Computed values

LiNH3I in Cmc2_1, no. 36 by DFT-HSE06 → calculated E_g (direct) 5.20 eV
Mg5Na4Se5Cl4 in Pmn2_1, no. 31 by DFT-r2SCAN → formation energy from the elements -1.7 eV atom⁻¹
LiSrP in P4/nmm by DFT-HSE06 → calculated E_g (direct) 1.51 eV
Ti2LiNa3O6 in C2/m, no. 12 by DFT-r2SCAN → volume 10 A^3/atom
MgBe2Ta2N4 in R-3m by r2SCAN+rVV10 with independent particles and HSE06's gap, at long wavelengths → IPA birefringence Δn(0) in the static limit 0.565, zero-frequency IPA refractive index n(0) 3.16
AuLa2 in Cmc2_1, no. 36 by DFT-r2SCAN → volume 32 A^3/atom
La2(SO4)3 in C2/c by DFT-r2SCAN → volume 15 A^3/atom
Nb2NaRbO6 in Pm, no. 6 by DFT-r2SCAN → decomposition energy (negative if stable) 28 meV per atom
CdN2H6Br2 in Cmm2, no. 35 by r2SCAN+rVV10 → net spin moment 0.0 Bohr magnetons per atom
HfRb2As2 in Ibam, no. 72 by r2SCAN+rVV10 → volume 36 A^3/atom
BaP8 in P-1, no. 2 by AMSET without the carriers' screening of phonons (r2SCAN's bands fitted to HSE06's, with spin-orbit coupling) → Seebeck coefficient calculated with AMSET at 300 K and a hole concentration of 10¹⁹ cm⁻³ 357 μV K⁻¹, AMSET electrical conductivity at 300 K for a hole concentration of 10¹⁹ cm⁻³ 37 S/cm, hole mobility μ_h at 300 K along the second-highest-mobility axis (AMSET) 28 cm²/Vs, Fröhlich scattering rate for holes in the pristine material at 300 K 57.9 per ps, fraction of hole scattering due to polar phonons in the pure crystal at 300 K 90 %
HoSI in Pmmn, no. 59 by DFT-HSE06 (remark: 4f levels left out) → calculated band-gap energy 3.4 eV